Relaxed structures from a DFT study of the etch step (*C)3Si• + FNO(g) → (*C)3SiF + NO(g) (the dangling bond taking F from FNO) on 4H-SiC(0001), with one H on each top Si atom

They can include metastable forms, forms that only their symmetry keeps from distorting, and reference structures, such as a clean host or a free molecule. Many lattices were held, and may come from another functional. Learned potentials proposed many of the starting structures, and made any amorphous part.

A slab (48 C, 1 F, 23 H, 1 N, 1 O and 48 Si atoms, net moment 1 μB), relaxed in r2SCAN+rVV10 with the first 36 atoms held:
122
Lattice="10.6518 0 0 -5.3259 9.2248 0 0 0 25" pbc="T T F"
H 0 0 6
H 5.326 0 6
H 2.663 1.537 6
H 7.989 1.537 6
H 0 3.075 6
H 5.326 3.075 6
H -2.663 4.612 6
H 2.663 4.612 6
H 0 6.15 6
H 5.326 6.15 6
H -2.663 7.687 6
H 2.663 7.687 6
C 0 0 7.098
C 5.326 0 7.098
C 2.663 1.537 7.098
C 7.989 1.537 7.098
C 0 3.075 7.098
C 5.326 3.075 7.098
C -2.663 4.612 7.098
C 2.663 4.612 7.098
C 0 6.15 7.098
C 5.326 6.15 7.098
C -2.663 7.687 7.098
C 2.663 7.687 7.098
Si 3.551 0 7.729
Si 8.877 0 7.729
Si 0.888 1.537 7.729
Si 6.214 1.537 7.729
Si -1.775 3.075 7.729
Si 3.551 3.075 7.729
Si 0.888 4.612 7.729
Si 6.213 4.612 7.729
Si -1.775 6.15 7.729
Si 3.551 6.15 7.729
Si -4.438 7.687 7.729
Si 0.888 7.687 7.729
C 3.551 0 9.617
C 8.876 0 9.617
C 0.888 1.538 9.617
C 6.213 1.538 9.617
C -1.775 3.075 9.617
C 3.551 3.075 9.617
C 0.888 4.612 9.617
C 6.213 4.612 9.617
C -1.775 6.15 9.617
C 3.551 6.15 9.617
C -4.438 7.687 9.617
C 0.888 7.687 9.617
Si 0 0 10.247
Si 5.326 0 10.247
Si 2.663 1.538 10.246
Si 7.989 1.537 10.246
Si 0 3.075 10.246
Si 5.326 3.075 10.247
Si -2.663 4.612 10.247
Si 2.663 4.612 10.247
Si 0 6.15 10.247
Si 5.326 6.15 10.247
Si -2.663 7.688 10.247
Si 2.663 7.687 10.246
C -0.001 0.001 12.13
C 5.326 0 12.13
C 2.663 1.538 12.13
C 7.988 1.537 12.131
C 0 3.075 12.131
C 5.325 3.075 12.131
C -2.663 4.612 12.132
C 2.663 4.612 12.13
C 0 6.15 12.131
C 5.325 6.15 12.131
C -2.663 7.688 12.131
C 2.663 7.687 12.13
Si 1.775 0.001 12.765
Si 7.101 -0.001 12.765
Si -0.888 1.537 12.766
Si 4.438 1.537 12.765
Si 1.776 3.075 12.765
Si 7.1 3.073 12.764
Si -0.886 4.613 12.764
Si 4.438 4.613 12.767
Si 1.776 6.15 12.765
Si -3.552 6.152 12.764
Si -0.888 7.688 12.766
Si 4.438 7.688 12.765
C 1.775 0 14.655
C 7.101 0 14.656
C -0.887 1.537 14.658
C 4.439 1.538 14.657
C 1.775 3.075 14.655
C 7.102 3.078 14.66
C -0.891 4.613 14.66
C 4.437 4.613 14.659
C -3.549 6.148 14.66
C 1.774 6.15 14.656
C -0.888 7.689 14.658
C 4.439 7.687 14.656
Si -2.663 4.613 15.233
Si 0.001 0 15.276
Si 5.326 0.001 15.276
Si 2.662 1.537 15.273
Si 7.99 1.535 15.278
Si 0.001 3.073 15.278
Si 5.323 3.075 15.279
Si 2.66 4.612 15.275
Si 0.001 6.153 15.279
Si 5.323 6.15 15.279
Si -2.661 7.691 15.279
Si 2.663 7.687 15.274
H 5.329 0.003 16.765
H 2.662 1.537 16.763
H 7.989 1.523 16.765
H 0.01 3.07 16.766
H 5.317 3.07 16.768
H 2.652 4.61 16.763
F 7.986 4.611 16.841
H 0.008 6.156 16.767
H 5.318 6.157 16.767
H -2.665 7.7 16.766
H 2.664 7.687 16.763
H -5.324 9.223 16.765
N -2.913 6.234 19.293
O 6.832 5.681 19.733

A slab (48 C, 1 F, 23 H, 1 N, 1 O and 48 Si atoms, net moment 1 μB), relaxed in r2SCAN+rVV10 with the first 36 atoms held:
122
Lattice="10.6518 0 0 -5.3259 9.2248 0 0 0 25" pbc="T T F"
H 0 0 6
H 5.326 0 6
H 2.663 1.537 6
H 7.989 1.537 6
H 0 3.075 6
H 5.326 3.075 6
H -2.663 4.612 6
H 2.663 4.612 6
H 0 6.15 6
H 5.326 6.15 6
H -2.663 7.687 6
H 2.663 7.687 6
C 0 0 7.098
C 5.326 0 7.098
C 2.663 1.537 7.098
C 7.989 1.537 7.098
C 0 3.075 7.098
C 5.326 3.075 7.098
C -2.663 4.612 7.098
C 2.663 4.612 7.098
C 0 6.15 7.098
C 5.326 6.15 7.098
C -2.663 7.687 7.098
C 2.663 7.687 7.098
Si 3.551 0 7.729
Si 8.877 0 7.729
Si 0.888 1.537 7.729
Si 6.214 1.537 7.729
Si -1.775 3.075 7.729
Si 3.551 3.075 7.729
Si 0.888 4.612 7.729
Si 6.213 4.612 7.729
Si -1.775 6.15 7.729
Si 3.551 6.15 7.729
Si -4.438 7.687 7.729
Si 0.888 7.687 7.729
C 8.876 0.001 9.617
C 0.887 1.539 9.617
C 6.214 1.537 9.618
C -1.776 3.076 9.619
C 3.553 3.075 9.617
C 0.888 4.612 9.617
C 6.215 4.612 9.62
C -1.776 6.149 9.62
C 3.552 6.15 9.614
C -4.439 7.689 9.617
C 0.886 7.686 9.617
C -1.776 9.224 9.614
Si -0.001 0.003 10.247
Si 2.664 1.537 10.243
Si -0.001 3.075 10.25
Si 5.328 3.074 10.248
Si 2.665 4.613 10.243
Si -0.001 6.148 10.249
Si 5.326 6.151 10.245
Si -2.664 7.687 10.246
Si 2.663 7.686 10.242
Si -0.001 9.224 10.244
Si 7.989 1.539 10.25
Si -2.662 4.611 10.253
C -0.002 0.005 12.13
C 2.666 1.536 12.123
C 7.989 1.539 12.137
C 0 3.075 12.136
C 5.329 3.074 12.135
C -2.662 4.611 12.146
C 2.666 4.614 12.122
C -0.001 6.147 12.136
C 5.325 6.152 12.129
C -2.664 7.688 12.131
C 2.662 7.685 12.122
C -0.003 9.223 12.125
Si 1.774 0.004 12.762
Si -0.888 1.539 12.78
Si 4.439 1.536 12.764
Si 1.781 3.075 12.755
Si 7.101 3.07 12.778
Si -0.882 4.61 12.779
Si 4.438 4.612 12.762
Si 1.777 6.149 12.762
Si -3.554 6.155 12.763
Si -0.887 7.687 12.766
Si 4.435 7.692 12.758
Si 1.772 9.22 12.757
C 1.786 3.075 14.629
C 4.433 7.694 14.644
C 1.77 9.217 14.633
C 1.774 0.005 14.651
C -0.888 1.54 14.679
C 4.441 1.536 14.655
C 7.103 3.069 14.694
C -0.885 4.608 14.693
C 4.438 4.613 14.651
C 1.775 6.147 14.652
C 7.095 6.158 14.666
C -0.889 7.687 14.657
Si -2.665 4.621 15.212
Si 5.332 -0.001 15.27
Si 2.663 1.543 15.266
Si 7.987 1.506 15.305
Si 0.031 3.062 15.303
Si 5.313 3.076 15.287
Si 2.66 4.607 15.267
Si 0.007 6.159 15.289
Si 5.303 6.158 15.27
Si -2.66 7.705 15.275
Si 2.659 7.689 15.264
Si -5.325 9.222 15.28
H 5.342 -0.001 16.759
H 7.927 1.354 16.773
H 2.658 1.551 16.755
H 0.206 3.034 16.769
H 5.296 3.08 16.776
H 2.657 4.597 16.755
H 0.028 6.178 16.777
H 5.26 6.179 16.752
H -2.662 7.726 16.762
H 2.659 7.696 16.753
H 5.336 9.198 16.768
N -2.663 4.886 17.038
F -1.964 3.436 17.345
O 7.23 5.213 17.885

A slab (48 C, 1 F, 23 H, 1 N, 1 O and 48 Si atoms, net moment 1 μB), relaxed in r2SCAN+rVV10 with the first 36 atoms held:
122
Lattice="10.6518 0 0 -5.3259 9.2248 0 0 0 25" pbc="T T F"
H 0 0 6
H 5.326 0 6
H 2.663 1.537 6
H 7.989 1.537 6
H 0 3.075 6
H 5.326 3.075 6
H -2.663 4.612 6
H 2.663 4.612 6
H 0 6.15 6
H 5.326 6.15 6
H -2.663 7.687 6
H 2.663 7.687 6
C 0 0 7.098
C 5.326 0 7.098
C 2.663 1.537 7.098
C 7.989 1.537 7.098
C 0 3.075 7.098
C 5.326 3.075 7.098
C -2.663 4.612 7.098
C 2.663 4.612 7.098
C 0 6.15 7.098
C 5.326 6.15 7.098
C -2.663 7.687 7.098
C 2.663 7.687 7.098
Si 3.551 0 7.729
Si 8.877 0 7.729
Si 0.888 1.537 7.729
Si 6.214 1.537 7.729
Si -1.775 3.075 7.729
Si 3.551 3.075 7.729
Si 0.888 4.612 7.729
Si 6.213 4.612 7.729
Si -1.775 6.15 7.729
Si 3.551 6.15 7.729
Si -4.438 7.687 7.729
Si 0.888 7.687 7.729
C 8.876 0.001 9.614
C 0.887 1.539 9.617
C 6.213 1.536 9.617
C -1.776 3.076 9.619
C 3.552 3.075 9.614
C 0.888 4.613 9.618
C 6.215 4.612 9.619
C -1.776 6.149 9.619
C 3.553 6.149 9.617
C -4.438 7.687 9.617
C 0.887 7.686 9.617
C -1.777 9.224 9.617
Si 10.65 0.001 10.243
Si 2.663 1.539 10.243
Si 7.988 1.537 10.245
Si -0.001 3.077 10.248
Si 5.326 3.074 10.246
Si 2.665 4.612 10.245
Si 5.328 6.15 10.248
Si -2.663 7.686 10.249
Si 2.664 7.687 10.243
Si -0.002 9.222 10.247
Si -2.663 4.613 10.252
Si -0.001 6.149 10.25
C 10.649 0.001 12.122
C 2.663 1.54 12.123
C 7.987 1.536 12.129
C -0.001 3.078 12.135
C 5.326 3.073 12.131
C -2.663 4.613 12.146
C 2.666 4.611 12.125
C -0.001 6.149 12.138
C 5.329 6.15 12.135
C -2.663 7.687 12.136
C 2.665 7.687 12.122
C -0.003 9.221 12.13
Si 1.772 0.005 12.755
Si -0.887 1.536 12.762
Si 4.436 1.534 12.762
Si 1.777 3.076 12.764
Si 7.098 3.068 12.763
Si -0.884 4.614 12.777
Si 4.438 4.612 12.766
Si 1.781 6.149 12.758
Si -3.551 6.156 12.777
Si -0.889 7.686 12.78
Si 4.438 7.689 12.762
Si 1.773 9.219 12.758
C 1.77 0.008 14.629
C 1.784 6.149 14.634
C 1.772 9.216 14.643
C -0.887 1.536 14.651
C 4.435 1.533 14.651
C 1.774 3.077 14.656
C 7.098 3.064 14.667
C -0.885 4.616 14.694
C 4.439 4.611 14.657
C -3.548 6.154 14.691
C -0.889 7.685 14.678
C 4.441 7.688 14.653
Si 7.982 4.606 15.211
Si 0.006 0 15.267
Si 5.328 0.001 15.279
Si 2.658 1.534 15.266
Si 7.994 1.511 15.269
Si 0.005 3.063 15.286
Si 5.309 3.068 15.276
Si 2.661 4.617 15.271
Si 0.027 6.163 15.303
Si 5.314 6.151 15.288
Si -2.667 7.72 15.302
Si 2.663 7.682 15.265
H 0.015 0.004 16.756
H 5.344 0.021 16.767
H 2.654 1.525 16.755
H 7.997 1.461 16.751
H 0.009 3.046 16.775
H 5.292 3.055 16.763
H 2.656 4.625 16.76
H 0.182 6.183 16.773
H 5.29 6.16 16.776
H 2.657 7.68 16.753
H -2.73 7.883 16.768
N 7.761 4.481 17.038
F -2.009 5.806 17.373
O 7.853 3.649 17.877

A slab (48 C, 1 F, 23 H, 1 N, 1 O and 48 Si atoms, net moment 1 μB), relaxed in r2SCAN+rVV10 with the first 36 atoms held:
122
Lattice="10.6518 0 0 -5.3259 9.2248 0 0 0 25" pbc="T T F"
H 0 0 6
H 5.326 0 6
H 2.663 1.537 6
H 7.989 1.537 6
H 0 3.075 6
H 5.326 3.075 6
H -2.663 4.612 6
H 2.663 4.612 6
H 0 6.15 6
H 5.326 6.15 6
H -2.663 7.687 6
H 2.663 7.687 6
C 0 0 7.098
C 5.326 0 7.098
C 2.663 1.537 7.098
C 7.989 1.537 7.098
C 0 3.075 7.098
C 5.326 3.075 7.098
C -2.663 4.612 7.098
C 2.663 4.612 7.098
C 0 6.15 7.098
C 5.326 6.15 7.098
C -2.663 7.687 7.098
C 2.663 7.687 7.098
Si 3.551 0 7.729
Si 8.877 0 7.729
Si 0.888 1.537 7.729
Si 6.214 1.537 7.729
Si -1.775 3.075 7.729
Si 3.551 3.075 7.729
Si 0.888 4.612 7.729
Si 6.213 4.612 7.729
Si -1.775 6.15 7.729
Si 3.551 6.15 7.729
Si -4.438 7.687 7.729
Si 0.888 7.687 7.729
C 8.876 0.001 9.617
C 0.888 1.539 9.616
C 6.214 1.537 9.617
C -1.776 3.076 9.619
C 3.553 3.075 9.616
C 0.888 4.612 9.617
C 6.215 4.612 9.619
C -1.776 6.149 9.619
C 3.552 6.15 9.614
C -4.439 7.689 9.617
C 0.887 7.686 9.616
C -1.776 9.224 9.614
Si -0.001 0.003 10.247
Si 2.664 1.537 10.243
Si -0.001 3.075 10.249
Si 5.328 3.074 10.248
Si 2.665 4.613 10.243
Si 0 6.148 10.249
Si 5.326 6.151 10.245
Si -2.664 7.687 10.246
Si 2.663 7.686 10.242
Si -0.001 9.224 10.245
Si 7.989 1.539 10.25
Si -2.662 4.612 10.252
C -0.001 0.004 12.129
C 2.666 1.536 12.123
C 7.99 1.538 12.137
C 0 3.075 12.135
C 5.33 3.074 12.135
C -2.662 4.612 12.146
C 2.666 4.614 12.122
C -0.001 6.147 12.135
C 5.326 6.151 12.129
C -2.664 7.688 12.131
C 2.662 7.686 12.121
C -0.002 9.223 12.125
Si 1.774 0.004 12.762
Si -0.887 1.539 12.779
Si 4.439 1.536 12.764
Si 1.781 3.075 12.755
Si 7.102 3.07 12.777
Si -0.882 4.609 12.777
Si 4.438 4.612 12.762
Si 1.777 6.149 12.762
Si -3.554 6.156 12.764
Si -0.887 7.687 12.766
Si 4.436 7.692 12.758
Si 1.773 9.22 12.757
C 1.774 0.005 14.65
C 1.785 3.075 14.629
C 4.433 7.694 14.643
C 1.771 9.217 14.634
C -0.887 1.539 14.676
C 4.442 1.537 14.655
C 7.105 3.07 14.692
C -0.885 4.607 14.69
C 4.438 4.612 14.651
C 1.775 6.147 14.652
C 7.094 6.159 14.668
C -0.888 7.687 14.656
Si -2.665 4.623 15.211
Si 5.331 -0.001 15.271
Si 2.663 1.543 15.266
Si 7.988 1.508 15.301
Si 0.03 3.062 15.299
Si 5.315 3.076 15.286
Si 2.661 4.607 15.266
Si 0.007 6.158 15.288
Si 5.302 6.159 15.271
Si -2.659 7.706 15.276
Si 2.659 7.689 15.265
Si -5.325 9.222 15.279
H 7.934 1.37 16.772
H 2.657 1.551 16.755
H 0.191 3.036 16.767
H 5.3 3.081 16.774
H 2.659 4.598 16.754
H 0.029 6.174 16.775
H 5.252 6.18 16.752
H -2.659 7.731 16.762
H 2.66 7.694 16.753
H 0.014 9.223 16.759
H 5.336 9.199 16.767
N -2.66 4.867 17.036
F -1.969 3.46 17.416
O 7.227 5.239 17.864
